Calculated properties

Task: estimate the PBE0-D3(BJ) on r2SCAN+rVV10 geometries result for the reaction Si-O + H2O → Si-OH + H-O of one molecule with one Si-O bond in amorphous Y2Si2O7 (at one 1.57 Å bond picked for a low transition state, with the attacked Si bonded to 4 O, and the leaving O to 1 Si and 1 Y at an angle of 139° to the bond) (remark: barely checked against measurements; a learned potential made the glass; other bonds change too; probably about 0.2 eV too low, to judge by coupled cluster on molecules; the search is unsure in glasses with a metal; the highest of 2 saddles; the attacked bond doesn't fully break; includes a lasting rearrangement of the glass; a higher saddle may lie on the way).
Answer: transition state energy ETS (referenced to the free gas and pristine glass) -0.10 eV

Task: estimate the DFT-r2SCAN result for Sc-doped rocksalt AlN with 50% of the cation sites substituted (0 GPa, Al24Sc24N48 quasirandom supercell, single configuration) (remark: the same calculation in HSE06 missed its lab check).
Answer: theoretical E_gap (counting any defect levels) 1.28 eV

Task: estimate the scalar-relativistic MP2 result for the isolated neutral Sc–I diatomic system (lowest state found, E(AB) − E(A) − E(B)) (remark: not checked against measurements).
Answer: E_int at R = 1.3 Å 58.32 eV, E_int at R = 1.4 Å 40.50 eV, E_int at R = 1.5 Å 27.58 eV, E_int at R = 1.6 Å 17.87 eV, E_int at R = 1.8 Å 6.168 eV and E_int at R = 2 Å 0.433 eV

Task: estimate the ωB97X-D3(BJ) result for gaseous TiCl(OMe)⁺ (doublet, cation of: chloro(methoxo)titanium).
Answer: ZPVE 1.181 eV, lowest harmonic wavenumber ν̃_min 50 cm-1 and harmonic wavenumber of the highest-frequency mode 3195 cm-1

Q: What does r2SCAN+rVV10 give for a CuInP2S6-type monolayer of CuInP2Se6 (relaxed from a polar start, dipole pointing up) (remark: this method missed its lab check; another form is lower than the polar one)?
A: The height of the mobile cation above the layer's middle is 1.304 Å.

Q: What does ωB97X-D3(BJ) give for gaseous RhCl2(NH2)⁺ (doublet, cation of: amidodichlororhodium)?
A: The net atomic charge of rhodium in the Hirshfeld scheme is 0.63 e, the Hirshfeld partial charge on each chlorine atom is 0.05 e, the Hirshfeld partial charge on the amido ligand is 0.27 e, the Hirshfeld spin population ρ_spin(Rh) is 0.70, the Hirshfeld Nα − Nβ for each Cl atom is 0.21 and the Hirshfeld spin population of the amido group is -0.11.

Q: What does RPBE on rescaled rev-vdW-DF2 geometries give for As in place of one Si atom 3.0 Å below the Co/Si-terminated CoSi(100) surface (remark: the same calculation in rev-vdW-DF2 missed its lab check on pure metals)?
A: The energy change on moving the impurity to this site from an equivalent site 4.4 Å below the surface is -0.09 eV.

Q: What does PBEsol (partly with r2SCAN force constants) + T-matrix and Boltzmann transport give for a Co substitutional on Ga (Co_{Ga}) in beta-Ga2O3 (space group C2/m, #12) (octahedral Ga position, charge q = 0, defect density 1e20 cm⁻³) (remark: the same calculation in r2SCAN missed its lab check)?
A: The average rate of phonon scattering by defects at 1.5 THz from bond-stiffness changes alone is 0.42 ns⁻¹, the average rate of phonon scattering by defects at 2 THz from bond-stiffness changes alone is 1.6 ns⁻¹, the average rate of phonon scattering by defects at 3 THz from bond-stiffness changes alone is 5.7 ns⁻¹, the average rate of phonon scattering by defects at 4 THz from bond-stiffness changes alone is 24 ns⁻¹ and the average rate of phonon scattering by defects at 6 THz from bond-stiffness changes alone is 52 ns⁻¹.

Task: estimate the r2SCAN+rVV10 result for wurtzite GaN co-doped with Sr (4.17% of cation sites) and Hf (4.17% of cation sites) (0 GPa, Ga44Sr2Hf2N48 quasirandom supercell, single configuration).
Answer: average Born dynamical charge of Ga transverse to the c axis 2.66 e, mean c-axis Born effective charge of Ga 2.79 e, average Born dynamical charge of Sr transverse to the c axis 2.30 e, mean c-axis Born effective charge of Sr 2.41 e, average Born dynamical charge of Hf transverse to the c axis 3.49 e and mean c-axis Born effective charge of Hf 4.08 e

Q: What does DFT-HSE06 give for Sn on Si's site next to interstitial H in diamond cubic Si (space group Fd-3m) (charge 0, spin 1/2, about C3v symmetry) (remark: this charge is never the stable one; sensitive to the k-mesh)?
A: The combined contribution of all hydrogen atoms to the net spin magnetisation is 0.08 electrons, the combined contribution of all silicon atoms to the net spin magnetisation is 0.63 electrons and the combined contribution of all tin atoms to the net spin magnetisation is 0.29 electrons.

Task: estimate the HSE06 on r2SCAN geometries result for an O atom (bonded to 1 In and 2 Zn; 3.48 Å from the defect) at an O vacancy (charge 0; the missing O was bonded to 1 In and 3 Zn; nearest metals In at 1.6 Å, Zn at 1.8 Å, Zn at 2.2 Å, Zn at 2.6 Å and In at 3.2 Å) in InGaZnO4 (amorphous) (remark: such values missed their lab check; a learned potential made the glass).
Answer: nuclear quadrupole coupling constant C_Q of ¹⁷O 2.61 MHz

Task: estimate the rev-vdW-DF2 result for the band of the scissor of CH2 bonded to C and N (mixed with the antisymmetric deformation of CH3 bonded to C; 3 modes per cell) at the reacting site after the step Ge-H* + Hf(NEtMe)4 → Ge-Hf(NEtMe)3* + HNEtMe on (2×1)-reconstructed Ge(100) surface with each dimer atom capped by a single H (slab model with a cell area of 1.3 nm²) (remark: the product may have lower forms).
Answer: intensity-weighted centroid of the harmonic frequencies 1442 cm-1